DFT results

| Crystal | Space group | System | Theory | Remark | Result |
|---|---|---|---|---|---|
| Hf2SSe2Te | P3m1 | substitutional Cl impurity at the S site, with 11.1% chlorine | PBE+D3(BJ) | doubtful | density of states within about 0.4 eV of the Fermi energy 0.220 states/eV per atom |
| W2MoC3 | P-6m2 | substitutional B impurity at the C site (next to 6 W), 1 in every 12 substituted | DFT (PBE) | - | density of states within about 0.4 eV of the Fermi energy 0.238 states/eV per atom |
| MoAlGe | P3_212 | - | DFT (PBE) | - | density of states within about 0.4 eV of the Fermi energy 0.476 states/eV per atom |
| TaNbN2 | Pmc21 | Ti substituting for Ta, 25% Ti | LAK | - | density of states within about 0.4 eV of the Fermi energy 0.323 states/eV per atom |
| KCu4S3 | P4/mmm | substitutional P impurity at the S site (8-fold site), 1 in every 12 substituted | rSCAN | - | density of states within about 0.4 eV of the Fermi energy 0.386 states/eV per atom |
| Lu2AlGaB8 | Amm2 | - | DFT (PBEsol) | doubtful | density of states within about 0.4 eV of the Fermi energy 0.123 states/eV per atom |
| Fe2CoNi | P4/mmm | - | DFT (PBE) | - | density of states within about 0.4 eV of the Fermi energy 1.039 states/eV per atom; spin polarisation in the vicinity of the Fermi level -64.32 %; maximum spin magnetic moment on a single atom 2.655 μ_B |
| RhCoAl2 | P4/mmm | neutral Al antisite on the Rh site, simulation box of 32 atoms | DFT (PBEsol) | - | density of states within about 0.4 eV of the Fermi energy 0.430 states/eV per atom; spin polarisation in the vicinity of the Fermi level 6.90 %; cell spin magnetic moment 2.057 μ_B; maximum spin magnetic moment on a single atom 0.371 μ_B |
| OsSe2 | Pa-3 | neutral Os vacancy, 24-atom cell | DFT (r2SCAN) | doubtful | density of states within about 0.4 eV of the Fermi energy 0.339 states/eV per atom |
| tantalum disulfide | - | free-standing 2D crystal | RPBE | - | density of states within about 0.4 eV of the Fermi energy 0.440 states/eV per atom |
| Hf3ZrTi2N6 | Pm | substitutional C impurity at the N site (site 6 of 6), 1 in every 12 substituted | DFT (PBE) | - | density of states within about 0.4 eV of the Fermi energy 0.353 states/eV per atom |
| Mo5Ge3 | I4/mcm | In substituting for Ge (next to 2 Ge and 8 Mo), 16.7% In | LDA (VWN) | - | density of states within about 0.4 eV of the Fermi energy 0.633 states/eV per atom |
| MgSnAs2 | R3m | - | DFT (PBE) | doubtful: the average over energy may be far from the value at the Fermi level itself, and can even change the other way | density of states within about 0.4 eV of the Fermi energy 0.129 states/eV per atom |
| Au4In4Sn3Sb | Pm | - | SCAN | - | density of states within about 0.4 eV of the Fermi energy 0.342 states/eV per atom |
| HfZrTa2O8 | Pm | neutral Ta vacancy (site 1 of 2), simulation box of 24 atoms | DFT (r2SCAN) | - | density of states within about 0.4 eV of the Fermi energy 0.301 states/eV per atom |
| TiW3Al2C2 | P-3m1 | substitutional O impurity at the C site (site 1 of 3), with 25% oxygen | DFT (PBE) | - | density of states within about 0.4 eV of the Fermi energy 0.501 states/eV per atom |
| Au5CuSn6 | R-3 | - | LDA (VWN) | - | density of states within about 0.4 eV of the Fermi energy 0.352 states/eV per atom |
| MgCoNi2C | P4/mmm | - | DFT (PBE) | - | density of states within about 0.4 eV of the Fermi energy 0.636 states/eV per atom |
| C15 ZrMo2 | Fd-3m | substitutional Ti impurity at the Zr site, 1 in every 8 substituted | DFT (PBE) | - | density of states within about 0.4 eV of the Fermi energy 0.664 states/eV per atom |
| indium | R-3m | neutral In interstitial, simulation box of 27 atoms | DFT (r2SCAN) | doubtful: the cell, or its vacuum, may be too small for this result | density of states within about 0.4 eV of the Fermi energy 0.461 states/eV per atom |
| ordered Zr0.5Ti0.5N | R-3m | neutral N vacancy, simulation box of 28 atoms | DFT (PBE) | - | density of states within about 0.4 eV of the Fermi energy 0.412 states/eV per atom |
| ordered Hf0.8Zr0.2N | C2/m | - | DFT (r2SCAN) | - | density of states within about 0.4 eV of the Fermi energy 0.297 states/eV per atom |
| AuCu2AsS4 | P-42m | substitutional P impurity at the As site, 1 in every 4 substituted | RPBE | doubtful | density of states within about 0.4 eV of the Fermi energy 0.387 states/eV per atom |
| LiFeP | P4/nmm | substitutional Cu impurity at the Li site, with 25% copper | DFT (PBEsol) | - | density of states within about 0.4 eV of the Fermi energy 0.570 states/eV per atom |